Formula  Symmetry  Case  Functional  F–Si bond length at the defect (64-site supercell, single k-point) [Å]
diamond cubic Si  Fd-3m  Sb on Si's site next to interstitial F, charge 0, C3v symmetry  PBEsol at r2SCAN's lattice  1.777